First-principles data

gaseous Zr(GeH3)(NMe2)3, name: tris(dimethylamido)(germyl)zirconium
functional: binary-encounter-Bethe (BEB) theory on Hartree-Fock orbitals with an ωB97M-V threshold
remark: not checked against measurements
σ_ion (total, electron impact, 70 eV): 31.8 Å²
σ_ion (total, electron impact, 100 eV): 30.8 Å²
σ_ion (total, electron impact, 200 eV): 24.2 Å²
σ_ion (total, electron impact, 500 eV): 14.1 Å²
σ_ion (total, electron impact, 1000 eV): 8.54 Å²

gaseous InMe2(tBu), name: (tert-butyl)dimethylindium
functional: binary-encounter-Bethe (BEB) theory on G0W0 levels//ωB97X-D3(BJ)
remark: not checked against measurements
σ_ion (total, electron impact, 70 eV): 23.6 Å²
σ_ion (total, electron impact, 100 eV): 22.8 Å²
σ_ion (total, electron impact, 200 eV): 18.0 Å²
σ_ion (total, electron impact, 500 eV): 10.6 Å²
σ_ion (total, electron impact, 1000 eV): 6.47 Å²

gaseous MoCl2(CO)3, name: tricarbonyldichloromolybdenum
functional: binary-encounter-Bethe (BEB) theory on G0W0 levels//ωB97X-D3(BJ)
remark: not checked against measurements; a ground state's spin is unsure
σ_ion (total, electron impact, 70 eV): 20.7 Å²
σ_ion (total, electron impact, 100 eV): 20.4 Å²
σ_ion (total, electron impact, 200 eV): 16.6 Å²
σ_ion (total, electron impact, 500 eV): 9.97 Å²
σ_ion (total, electron impact, 1000 eV): 6.10 Å²

gaseous MgBr(NH2), name: amidobromomagnesium
functional: binary-encounter-Bethe (BEB) theory on G0W0 levels//ωB97X-D3(BJ)
remark: not checked against measurements
σ_ion (total, electron impact, 70 eV): 10.1 Å²
σ_ion (total, electron impact, 100 eV): 9.44 Å²
σ_ion (total, electron impact, 200 eV): 7.08 Å²
σ_ion (total, electron impact, 500 eV): 3.97 Å²
σ_ion (total, electron impact, 1000 eV): 2.36 Å²

gaseous LaCl2(SMe), name: dichloro(methanethiolato)lanthanum
functional: binary-encounter-Bethe (BEB) theory on G0W0 levels//ωB97X-D3(BJ)
remark: not checked against measurements
σ_ion (total, electron impact, 70 eV): 19.9 Å²
σ_ion (total, electron impact, 100 eV): 18.8 Å²
σ_ion (total, electron impact, 200 eV): 14.3 Å²
σ_ion (total, electron impact, 500 eV): 8.06 Å²
σ_ion (total, electron impact, 1000 eV): 4.80 Å²

gaseous C2H3, name: vinyl radical
functional: binary-encounter-Bethe (BEB) theory on G0W0 levels//ωB97X-D3(BJ)
remark: not checked against measurements
σ_ion (total, electron impact, 70 eV): 5.19 Å²
σ_ion (total, electron impact, 100 eV): 5.02 Å²
σ_ion (total, electron impact, 200 eV): 3.93 Å²
σ_ion (total, electron impact, 500 eV): 2.28 Å²
σ_ion (total, electron impact, 1000 eV): 1.38 Å²

gaseous WO2H, name: hydridodioxotungsten
functional: binary-encounter-Bethe (BEB) theory on G0W0 levels//ωB97X-D3(BJ)
remark: not checked against measurements
σ_ion (total, electron impact, 70 eV): 8.21 Å²
σ_ion (total, electron impact, 100 eV): 8.23 Å²
σ_ion (total, electron impact, 200 eV): 6.88 Å²
σ_ion (total, electron impact, 500 eV): 4.23 Å²
σ_ion (total, electron impact, 1000 eV): 2.61 Å²

gaseous SbH2Me, name: dihydrido(methyl)antimony
functional: binary-encounter-Bethe (BEB) theory on G0W0 levels//ωB97X-D3(BJ)
remark: not checked against measurements
σ_ion (total, electron impact, 70 eV): 9.03 Å²
σ_ion (total, electron impact, 100 eV): 8.36 Å²
σ_ion (total, electron impact, 200 eV): 6.17 Å²
σ_ion (total, electron impact, 500 eV): 3.42 Å²
σ_ion (total, electron impact, 1000 eV): 2.03 Å²

gaseous As(SiH3)2, name: bis(silyl)arsenic
functional: binary-encounter-Bethe (BEB) theory on G0W0 levels//ωB97X-D3(BJ)
remark: not checked against measurements
σ_ion (total, electron impact, 70 eV): 13.7 Å²
σ_ion (total, electron impact, 100 eV): 12.5 Å²
σ_ion (total, electron impact, 200 eV): 9.04 Å²
σ_ion (total, electron impact, 500 eV): 4.92 Å²
σ_ion (total, electron impact, 1000 eV): 2.89 Å²

gaseous SiMeF2, name: difluoro(methyl)silicon
functional: binary-encounter-Bethe (BEB) theory on G0W0 levels//ωB97X-D3(BJ)
remark: not checked against measurements
σ_ion (total, electron impact, 70 eV): 7.73 Å²
σ_ion (total, electron impact, 100 eV): 7.86 Å²
σ_ion (total, electron impact, 200 eV): 6.68 Å²
σ_ion (total, electron impact, 500 eV): 4.15 Å²
σ_ion (total, electron impact, 1000 eV): 2.57 Å²

gaseous AsI2, name: arsenic diiodide
functional: binary-encounter-Bethe (BEB) theory on G0W0 levels//ωB97X-D3(BJ)
remark: not checked against measurements
σ_ion (total, electron impact, 70 eV): 15.2 Å²
σ_ion (total, electron impact, 100 eV): 13.7 Å²
σ_ion (total, electron impact, 200 eV): 9.76 Å²
σ_ion (total, electron impact, 500 eV): 5.27 Å²
σ_ion (total, electron impact, 1000 eV): 3.09 Å²

gaseous Pd(CO)2, name: dicarbonylpalladium
functional: binary-encounter-Bethe (BEB) theory on G0W0 levels//ωB97X-D3(BJ)
remark: not checked against measurements
σ_ion (total, electron impact, 70 eV): 12.7 Å²
σ_ion (total, electron impact, 100 eV): 12.7 Å²
σ_ion (total, electron impact, 200 eV): 10.8 Å²
σ_ion (total, electron impact, 500 eV): 6.68 Å²
σ_ion (total, electron impact, 1000 eV): 4.15 Å²

gaseous SiCl2(NHtBu), name: (tert-butylamido)dichlorosilicon
functional: binary-encounter-Bethe (BEB) theory on G0W0 levels//ωB97X-D3(BJ)
remark: not checked against measurements
σ_ion (total, electron impact, 70 eV): 23.8 Å²
σ_ion (total, electron impact, 100 eV): 22.9 Å²
σ_ion (total, electron impact, 200 eV): 17.8 Å²
σ_ion (total, electron impact, 500 eV): 10.3 Å²
σ_ion (total, electron impact, 1000 eV): 6.18 Å²

gaseous La(SiH3)Cl2, name: dichloro(silyl)lanthanum
functional: binary-encounter-Bethe (BEB) theory on G0W0 levels//ωB97X-D3(BJ)
remark: not checked against measurements
σ_ion (total, electron impact, 70 eV): 18.0 Å²
σ_ion (total, electron impact, 100 eV): 16.8 Å²
σ_ion (total, electron impact, 200 eV): 12.5 Å²
σ_ion (total, electron impact, 500 eV): 7.00 Å²
σ_ion (total, electron impact, 1000 eV): 4.16 Å²

gaseous PFCl, name: chlorofluorophosphorus
functional: binary-encounter-Bethe (BEB) theory on G0W0 levels//ωB97X-D3(BJ)
remark: not checked against measurements
σ_ion (total, electron impact, 70 eV): 7.55 Å²
σ_ion (total, electron impact, 100 eV): 7.40 Å²
σ_ion (total, electron impact, 200 eV): 5.95 Å²
σ_ion (total, electron impact, 500 eV): 3.53 Å²
σ_ion (total, electron impact, 1000 eV): 2.15 Å²

gaseous ScCl2(NiPr2), name: dichloro(diisopropylamido)scandium
functional: binary-encounter-Bethe (BEB) theory on Hartree-Fock orbitals with an ωB97M-V threshold
remark: not checked against measurements
σ_ion (total, electron impact, 70 eV): 26.5 Å²
σ_ion (total, electron impact, 100 eV): 25.9 Å²
σ_ion (total, electron impact, 200 eV): 20.5 Å²
σ_ion (total, electron impact, 500 eV): 12.0 Å²
σ_ion (total, electron impact, 1000 eV): 7.29 Å²